First-principles data

We ran r2SCAN+rVV10 on the reaction O-H* + HfCp(NMe2)3 → O-Hf(C5H5)(NMe2)2* + HNMe2 (HfCp(NMe2)3 = (cyclopentadienyl)tris(dimethylamido)hafnium) at a full inhibitor layer of butyltrihydroxysilane (bound by Si(nBu)(OH)3 + H* → SiC4H11O2* + H2O; 2.8 per nm²) on amorphous SiO2 with 4.1 OH per nm² (1.45 nm² cell) (remark: not checked against measurements; an unconfirmed saddle; one patch of a glass that a learned potential made; the slab has a lower form) and found that its apparent activation energy relative to the separated reactants is 0.18 eV, its activation energy Ea referenced to the adsorbed state is 1.17 eV and its ETS(inhibited) − ETS(uninhibited), each at its best site is 1.77 eV.

When the reaction Mo(CO)6 → Mo(CO)5* + CO at a full inhibitor layer of butanoic acid (bound by nPrCOOH + NH2* → C4H7O2* + NH3; 4.3 per nm²), less one molecule per cell, on NH2/NH-terminated amorphous Si3N4 (4.3 NH2/nm², 4.3 NH/nm²) (lateral cell area: 1.16 nm²) is calculated with rev-vdW-DF2//r2SCAN+rVV10 (remark: not checked against measurements; an unconfirmed saddle; its edge-sharing tetrahedra may be unusually reactive; one patch of a glass that a learned potential made; the slab has a lower form), the apparent activation energy relative to the separated reactants is 1.30 eV, the activation energy Ea referenced to the adsorbed state is 1.84 eV and the ETS(inhibited) − ETS(uninhibited), each at its best site is 0.63 eV.

We ran rev-vdW-DF2//r2SCAN+rVV10 on the reaction Hf(NO3)4 → HfN4O12* (with its ring open) at a full inhibitor layer of acetylacetone (enol) (bound by Hacac → C5H7O2* + ½ H2; 2.5 per nm²) on bare (0001) face of ruthenium (lateral cell area: 1.57 nm²) (remark: not checked against measurements; from a constrained structure, not a true saddle; the inhibitors move aside, over an unknown barrier; the top may be a constrained point on the way into the layer) and found that its apparent activation energy relative to the separated reactants is -0.07 eV.